At the PBEsol level, Ni2Ag2In5Bi (P3m1) (pressurized to 0.5 GPa) shows a DOS within ~0.2 eV of EF of 0.468 states/eV per atom.
At the LDA level, NiPtAl2 (P4/mmm) (+4.5% shear strain between [100] and [001]) shows a DOS within ~0.2 eV of EF of 0.402 states/eV per atom, an average Fermi velocity of 6.766 10⁵ m/s, an elastic strain energy of 9.167 meV per atom and a shear stress of 5.123 GPa.
According to r2SCAN, MnMo (P4/nmm) (in the MnCr lattice) has a DOS within ~0.2 eV of EF of 0.743 states/eV per atom, an average Fermi velocity of 4.264 10⁵ m/s, a near-EF spin polarization of 23.08 % and a maximum spin magnetic moment on a single atom of 1.744 μB.
According to PBEsol, BaIr2BAs (I4mm) has a DOS within ~0.2 eV of EF of 0.275 states/eV per atom.
According to TM, MgSc2Fe (P4/mmm) (under biaxial strain of -1% in the (001) plane) has a DOS within ~0.2 eV of EF of 0.380 states/eV per atom, an elastic strain energy of 1.757 meV per atom and an avg. in-plane stress (+ = tension) of -1.425 GPa.
At the PBEsol level, Ta2WN3 (P-6) shows a DOS within ~0.2 eV of EF of 0.372 states/eV per atom.
According to vdW-DF3-opt1, TaSn2S3Se3 (P3m1) has a DOS within ~0.2 eV of EF of 0.281 states/eV per atom.
According to HSE06, EuCo4P3 (P4/mmm) (under biaxial strain of -2% in the (001) plane) has a DOS within ~0.2 eV of EF of 0.291 states/eV per atom, a near-EF spin polarization of 12.04 %, a maximum spin magnetic moment on a single atom of 6.913 μB, an elastic strain energy of 11.53 meV per atom and an avg. in-plane stress (+ = tension) of -6.886 GPa.